Computed values

tetragonal CaF₂ (space group P4₂/mnm, #136) | PET-MAD-S 1.6 (machine-learned potential) | energy relative to the fluorite phase 87.16 meV atom⁻¹